{"compound": "Hg4SSe3", "space_group": "Cm, monoclinic", "method": "LDA", "bulk modulus K [GPa]": 58}
{"compound": "GeN8Si4Ti", "space_group": "Pm, monoclinic", "method": "PBEsol", "calculated energy gap [eV]": 2.06}
{"compound": "HfO8Zr3", "space_group": "R-3m, rhombohedral", "system": "external pressure of 20 GPa", "method": "PBEsol", "ΔV/V0 [%]": -6.490}
{"compound": "CO2", "space_group": "P42/mnm, tetragonal", "method": "MS2", "remark": "doubtful: it includes the strain energy of another functional's geometry", "E − E(P6422) [meV/atom]": 793.4}